Simulation summary

In experiments on Mo3S4 (R-3), the density is 5.2 g/cm³ (X-ray density from lattice parameters).
Task: estimate the r2SCAN meta-GGA result for Chevrel-phase Mo$_{3}$S$_{4}$.
Answer: density 5.11 g/cm^3, ΔE vs. competing phases 51 meV/atom, cohesive energy of the solid 4.89 eV atom⁻¹ and DOS at E$_{F}$ 0.58 per eV per atom

Q: What does r2SCAN meta-GGA give for MoPd3 [R-3m]?
A: The density is 11.51 g/cm^3, the ΔE vs. competing phases is 54 meV/atom, the cohesive energy of the solid is 4.51 eV atom⁻¹ and the DOS at E$_{F}$ is 1.17 per eV per atom.